Computed values

| crystal | symmetry | case | functional | remark | result |
|---|---|---|---|---|---|
| hydrolytic Zr–N bond cleavage with H3O⁺ in acidic aqueous solution (oxidised zirconium nitride surface modelled as a ZrF3-NH2 cluster) | - | with 3 extra water molecules treated explicitly, 1 mol L⁻¹ etchant, via hydrolysis | LC-ωPBE-D3(BJ)/SMD//B3LYP-D4 | this method missed its lab check; includes the metal's uptake of water; the metal may hold too few waters | ΔG of the reactant complex vs. separated reactants (25 °C) -149.6 kJ mol⁻¹; ΔG(TS) relative to separated reactants (Zr–N bond breaking, H transfer, 25 °C) -101.4 kJ mol⁻¹; relative Gibbs energy of the post-reaction complex (25 °C, separated reactants as zero) -168.7 kJ mol⁻¹ |
| Ti5Si3 | P6_3/mcm | K diffusion via vacancies, on the Ti sublattice, in a pair with one Ti vacancy | r²SCAN | - | transition-state potassium magnetic moment 0 μ_B; relaxation volume at the saddle point 15.9 Å³; d_min(K-Ti) at the TS 2.64 angstrom; d_min(K-Si) at the TS 2.74 angstrom |
| monoclinic (P21/c) HfO2 with K on 6.25% of the cation sites and compensating vacancies on 4.69% of the O sites | - | stress-free, one quasi-random Hf30K2O61 cell | HSE06 on r2SCAN+rVV10 geometries | not checked against measurements; the polar phase is strongly distorted | ΔE_HOMO relative to the polar Pca2_1 phase, aligned at the anions -0.27 eV; conduction band minimum relative to that of the polar Pca21 phase (aligned at the anions) -0.53 eV |
| (101) surface of α-cristobalite SiO2 with 4.9 Q³ silanols/nm² | - | band of the bend of OH bonded to Sn (the lower in wavenumber of 2 such; 2 modes per cell) at the reacting site before the step Sn-O-H* + HfCl4 → Sn-O-HfCl3* + HCl (earlier: SnCl4 binds at O-H and loses Cl as HCl, then H2O replaces the grafted group's Cl with OH, releasing HCl (three times)), in-plane cell area of 1.6 nm² | r2SCAN+rVV10 | such values missed their lab check in r2SCAN+rVV10 | position of the band's lowest-lying mode in the harmonic approximation 859 1/cm; highest harmonic frequency in the band 889 1/cm; ν̃_harm (E ⊥ surface) 859 1/cm; harmonic vibrational wavenumber for polarisation in the surface plane 883 1/cm |
| clean (110) surface of molybdenum | - | C atom (bonded to H and 2 C, and to Mo of the surface; C-C 1.43 to 1.46 Å, C-surface Mo 2.25 Å; one of 2 alike) of intact adsorbed benzotriazole, 0.89 nm⁻² coverage | RPBE ΔSCF on r2SCAN+rVV10 geometries | not checked against measurements | core-level C 1s binding-energy shift (relative to C bonded to H and 2 C in gaseous benzotriazole, a mean over 2 such atoms, after adding the adsorbate-free surface's work function) -1.91 eV |
| C at the coincidence interface of Cu(111) with two sheets of 2H-MoS2 | - | areal solute density 1/1.04 nm⁻², commensurate 19:12 surface cells, θ = 6.6°, ε(MoS2) = -0.2%, -0.2% | RPBE+D4 | the same calculation in r2SCAN missed its lab check; an idealized interface, with no sites tried inside the MoS2; includes a transfer of charge that parted faces wouldn't have | free-surface minus interface segregation energy per solute atom (Rice-Wang, negative = embrittling), with the solute on the MoS2 fracture surface 2.81 eV |
| amorphous phase of In-Ga-Zn-O with 1:4:1 cation stoichiometry | - | O atom (bonded to 2 Ga and 1 Zn; 3.90 Å from the defect) at an O vacancy holding one H (charge -1; as H on metal; the missing O was bonded to 1 In, 1 Ga and 1 Zn; nearest metals Ga at 1.7 Å, In at 2.0 Å, Zn at 2.2 Å, Ga at 3.2 Å and Ga at 3.7 Å) | r²SCAN | not checked against measurements; a learned potential made the glass; metals trap two of the electrons, and in HSE06 such forms are almost never as stable as charge +1; without the cell's charged background, about 0.2 eV higher per unit of positive charge; with the core hole its sign may differ | initial-state O 1s core-level shift (CLS) from the mean O binding energy in the defect-free film -0.41 eV; change in the atom's initial-state O 1s binding energy on introducing the defect 0.25 eV |
| an S vacancy with added NH near the interface of amorphous Al2O3 on monolayer MoS2 | - | 1.5 Å into the monolayer MoS2 from interface 1 | HISS | one site in one model; the passivant doesn't stay bonded at the defect; the same calculation in HSE06 missed its lab check | E(+2/+1) − E_v, 1L-MoS2 0.03 eV; E(+2/0) − E_v, 1L-MoS2 0.15 eV; E(+1/0) − E_v, 1L-MoS2 0.26 eV |
| surface reaction Ru(cyclo[C(CHCH3)CHCHCHCHCH])(CH2CHCHCH2)_ads → Ru(CH2CHCHCH2)_ads + cyclo[C(CHCH3)CHCHCHCHCH]_ads on Ru(0001) | - | - | harmonic transition-state theory on optB88-vdW//rev-vdW-DF2 | the same calculation in rev-vdW-DF2 missed its lab check on barriers; an adsorbate's ring lies on the surface, and has nearly left its metal; the saddle has no imaginary mode on a rigid slab; the barrier may be too low, as DFT didn't follow the whole path | lg(k_fwd/s⁻¹) at 200 °C 8.5; lg(k_fwd/s⁻¹) at 300 °C 9.3; lg(k_fwd/s⁻¹) at 400 °C 9.9 |
| ordered GeSe0.75S0.25 | P-1 | Ag-on-Ge substitution (AgGe), ordered alloy, Wyckoff 2i, site coordination 1 S + 2 Se, d_avg = 2.53 Å | HSE | a further charge may be stable | max. stable charge state q 0.00 e; lowest stable charge state -1 e |
| zinc-blende ZnS | F-43m | vacancy of S, net spin 1 μB at charge -1 and 0 μB at charge -2 | HSE | such values missed their lab check | reorganization energy in charge state -1, from the optimized geometry of charge state -2 0.56 eV; Huang–Rhys factor for lattice relaxation after the charge-state change -2 → -1, evaluated in charge state -1 30; effective vibrational energy ħΩ of the charge -1 state along the -1/-2 configuration coordinate 17 meV; reorganization energy in charge state -2, from the optimized geometry of charge state -1 0.59 eV; Huang–Rhys factor for lattice relaxation after the charge-state change -1 → -2, evaluated in charge state -2 27; effective vibrational energy ħΩ of the charge -2 state along the -1/-2 configuration coordinate 20 meV |
| ZrB2 | P6/mmm | Ir migration by the vacancy mechanism, on Zr's site, paired with a vacancy of Zr, rich limits set by the pure elements or spontaneous vacancies, ignoring other compounds | r²SCAN | this method missed its lab check; may not be converged with the cell's size; diffusion in real samples may be far faster | diffusion activation energy at the equilibrium vacancy concentration under Zr-rich conditions 9.30 eV; diffusion activation energy at the equilibrium vacancy concentration under B-rich conditions 6.11 eV |
| wurtzite BeO | P6_3mc | pair made of a N-on-O substitution and a vacancy on the O sublattice (NO–VO), at the global minimum of its migration energy profile | HSE | a rival form or path lies close; not checked against measurements | P_min (q = -1, E_F at VBM), lowest principal value of the elastic dipole tensor P_ij (P > 0 for expansion) -3.1 eV; intermediate principal value of the elastic dipole tensor (positive = expansive) for charge state -1, Fermi level at the VBM 3.5 eV; P_1 in the -1 charge state for E_F = E_v (elastic dipole principal values ordered P_1 ≥ P_2 ≥ P_3, positive for dilatation of the crystal) 4.2 eV |
| cubic GaAs | - | pair made of a N-on-As substitution and a Se-on-As substitution (NAs–SeAs), charge 0, spin 1/2, about Cs symmetry, nucleus: As with 4 Ga at 2.44 to 2.50 Å, 2.5 Å from the atom with the most spin, mean of 2 alike | r2SCAN on HSE06 geometries | this charge is never the stable one; the cell is far too small for this state; rough, as it's sensitive to the k-mesh; the isotropic part lacks core polarization; in a test radical the isotropic part was over 25% off the all-electron value | ⁷⁵As isotropic hyperfine coupling constant a_iso 161 MHz; axial component T of the As-75 hyperfine tensor (A∥ = a_iso + 2T) 6.77 MHz |
| the aqueous cleavage of the In-P bond of In(OH)2(H2O)-PH2 (a cluster model of InP) by water | - | 3 further explicit waters, in pure water, hydrolysis | DLPNO-CCSD(T)/CBS//B3LYP-D4 plus ωB97M-V/SMD solvation | this method missed its lab check; includes the metal's uptake of water; the metal may hold too few waters | ΔG of the reactant complex vs. separated reactants (25 °C) -0.8 kJ mol⁻¹; relative Gibbs energy of the post-reaction complex (25 °C, separated reactants as zero) 24.9 kJ mol⁻¹ |
| clean GaN(10-10) surface | - | ordered monolayer of the carboxylic acid C19H38O2 (R-COOH → RCOO* + H*, R = octadecyl, H* on a surface anion), 3.04 × 10¹⁴ molecules/cm², 1 per cell | BEEF-vdW on rev-vdW-DF2 geometries | not checked against measurements | energy change per molecule on reaction of the gas with the uncoated surface (negative if energy is released) -4.35 eV |
| a-Ga-Zn-O (cation ratio Ga:Zn = 5:1) | - | O atom (bonded to 2 Ga; 3.99 Å from the defect) at an O vacancy with one H 3.9 Å away (charge -1; as H on metal; the missing O was bonded to 2 Ga and 2 Zn; the metals nearest to the vacant site are Ga at 1.4 Å, Ga at 1.7 Å, Ga at 2.1 Å, Ga at 3.0 Å and Ga at 3.6 Å) | r²SCAN | not checked against measurements; a learned potential made the glass; metals trap two of the electrons; without the cell's charged background, about 0.2 eV higher per unit of positive charge; with the core hole its sign may differ | initial-state O 1s core-level shift (CLS) from the mean O binding energy in the defect-free film -0.90 eV; change in the atom's initial-state O 1s binding energy on introducing the defect 0.17 eV |
| surfaceward diffusion of H at RhSi(011) with the MnP structure (Si termination) | - | cell axes with b < a < c, weakest-bound atom of 10.1 H/nm² adsorbed (8 per cell), the other adatoms kept on the surface, from the most stable site 2.15–4.3 Å below the surface to the most stable site within the top 2.15 Å | rev-vdW-DF2 | not checked against measurements | overall classical barrier height (ZPE excluded) 0.35 eV; zero-point energy (ZPE) contribution to the activation barrier -0.02 eV; preexponential factor A at 300 °C 1.1e+13 s⁻¹ |
| hydroxylated monoclinic HfO2(-111), with 2.3 terminal OH and 2.3 bridging OH per nm² | - | Ti atom (in C6H14O2Ti; bonded to 2 O, and to 3 O of the surface) of the adsorbed product of the step O-H* + O-Ti(OiPr)3* → (O)2Ti(OiPr)2* + iPrOH (earlier: Ti(OiPr)4 binds at O-H and loses OiPr as iPrOH), coverage 0.76 per nm² | HSE06 ΔSCF on r2SCAN+rVV10 geometries | not checked against measurements; the product may have lower forms; less sure for a transition metal in a compound | core-level Ti 2p3/2 binding-energy shift (relative to Ti bonded to 4 O in gaseous Ti(OiPr)4) -0.12 eV |
| dimerized silicon (100)-(2×1) whose dimers each carry one hydrogen atom and one OH group, the latter always on the same side of the row | - | reaction O-H* + O-SiH3* → (O)2SiH2* + H2 (later ligand exchange; following O-H* + SiH3(NiPr2) → O-SiH3* + HNiPr2; the grafted Si is bonded to one O of the surface), in-plane supercell area of 1.18 nm² | transition-state theory on HSE06-D3(BJ)//r2SCAN+rVV10 with a CCSD(T) cluster correction | r2SCAN+rVV10 missed its lab check on barriers; may be largely strain | log10 of the barrier-crossing rate constant (k in s⁻¹) at 100 °C -12.2; log10 of the barrier-crossing rate constant (k in s⁻¹) at 200 °C -7.3; log10 of the barrier-crossing rate constant (k in s⁻¹) at 300 °C -4.1; log10 of the barrier-crossing rate constant (k in s⁻¹) at 400 °C -1.8 |
| gas-phase dissociative ionization e⁻ + TeH(OtBu) → TeH⁺ + OtBu + 2 e⁻ | - | - | CCSD(T)//ωB97X-D3(BJ) | not checked against measurements | thermodynamic threshold energy at 0 K 11.16 eV |
| O vacancy with added F near the amorphous HfO2/amorphous InGaZnO4 interface | - | 2.0 Å from interface 2 on the amorphous InGaZnO4 side | HISS | one site in one model; shallow levels aren't counted | stable charge q between the valence and conduction band edges of a-InGaZnO4 1 e |
| ordered Hf0.5Zr0.5O2 | Pc | W-on-Hf substitution (WHf), polar orthorhombic phase, Hf and Zr in alternate (001) planes, charge -1, spin 3/2, about C1 symmetry, nucleus: W with 6 O at 2.06 to 2.21 Å, part of the defect and with the most spin | HSE | transition-metal guests' couplings missed their lab check; the orbital term is left out, and may be large; the isotropic part lacks core polarization; in a test radical the isotropic part was over 25% off the all-electron value | dipolar hyperfine constant T(¹⁸³W) (A∥ = A_iso + 2T) -2.72 MHz |
| AlCl3/RhAl(110) adsorption system (Al/Rh-terminated, 3.0 PF3/nm² preadsorbed) | - | in-plane cell area 1.01 nm² | RPBE//rev-vdW-DF2 | the same calculation in rev-vdW-DF2 missed its lab check on clean surfaces | ΔE_ads (negative for stable adsorption) -0.45 eV |
| a parallel bilayer of WSi2N4 in AbBcBbA BcCaCcB stacking | - | under a vertical pressure of 1 GPa, sites lettered from the bottom, anions in capitals | HSE06-D3(BJ) on r2SCAN+rVV10 geometries | not checked against measurements | ΔV (top vacuum − bottom vacuum) 159.3 mV |
| a-Ga-Zn-O (cation ratio Ga:Zn = 1:1) | - | O atom (bonded to 3 Ga; 3.72 Å from the defect) at interstitial H (charge +1; as a hydroxyl; nearest metals Zn at 2.4 Å, Ga at 2.4 Å, Zn at 2.4 Å, Ga at 2.6 Å and Zn at 3.0 Å) | r²SCAN | such values missed their lab check; a learned potential made the glass | ¹⁷O quadrupole coupling C_Q (eQV_zz/h) 5.40 MHz; η_Q 0.19 |
| AlNi | Pm-3m | atomic C adsorbate on the (110)-oriented surface, unreconstructed, with the step along [1-11], on the vicinal (5 4 -1) surface with terraces 10.5 Å wide, one C per 9.9 Å of step, with C at the step, bonded to 1 Ni of the step's foot, 1 Al of the step's edge, 1 Al of the terrace and 1 Al of the step's foot | GGA-PBEsol | not checked against measurements; on a coarse k-mesh; may be a saddle | relative energy ΔE with respect to the preferred site at the step 0.52 eV |
| W(CH3)6 + BH3 → WH(CH3)5 + BH2CH3 (gas-phase ligand exchange) | - | - | transition-state theory with Eckart tunneling on PW6B95-D3(BJ)//ωB97X-D3(BJ) (ωB97X-V for some structures) | not checked against measurements; overstated, as the saddle lies below the reactants | base-10 logarithm of the limiting high-pressure rate constant k_∞ in cm³ molecule⁻¹ s⁻¹ at 100 °C -12.4; base-10 logarithm of the limiting high-pressure rate constant k_∞ in cm³ molecule⁻¹ s⁻¹ at 200 °C -12.5; base-10 logarithm of the limiting high-pressure rate constant k_∞ in cm³ molecule⁻¹ s⁻¹ at 300 °C -12.6; base-10 logarithm of the limiting high-pressure rate constant k_∞ in cm³ molecule⁻¹ s⁻¹ at 400 °C -12.6 |
| amorphous In-Ga-Zn oxide (In:Ga:Zn = 1:3:2) | - | 13 non-hydroxyl O atoms (those within 4 Å of the defect) at interstitial H (charge +1; as a hydroxyl; nearest metals Ga at 2.3 Å, Zn at 2.4 Å, Zn at 2.4 Å, Ga at 2.7 Å and Zn at 2.7 Å) | r²SCAN | not checked against measurements; a learned potential made the glass; without the cell's charged background, about 0.2 eV higher per unit of positive charge | average initial-state O 1s BE shift vs. the same atoms in the defect-free cell 0.05 eV |
| α-Al2O3 | - | pair made of a Hf-on-Al substitution and a vacancy on the Al sublattice (HfAl–VAl), charge +1, spin 3/2, about C1 symmetry, nucleus: O with 3 Al at 1.87 to 1.95 Å, with the most spin | r2SCAN on HSE06 geometries | the ground state is unsure | nuclear quadrupole coupling constant of ¹⁷O -12.0 MHz; net spin within the atom's Voronoi cell 0.742 electrons |
| the reaction TaHCp2(NH)* → TaHCp2* + NH* on N-terminated ε-TaN(10-11) | - | - | harmonic transition-state theory on rev-vdW-DF2 | this method missed its lab check on barriers | lg(k_fwd/s⁻¹) at 200 °C 6.1; lg(k_fwd/s⁻¹) at 300 °C 7.4; lg(k_fwd/s⁻¹) at 400 °C 8.3 |
| PH on a tetragonal MoSi2(110) surface terminated by both Mo and Si atoms | - | - | r2SCAN+rVV10//rev-vdW-DF2 | the same calculation in rev-vdW-DF2 missed its lab check | formation energy ΔE_f with respect to gaseous PH3 and H2 -1.38 eV |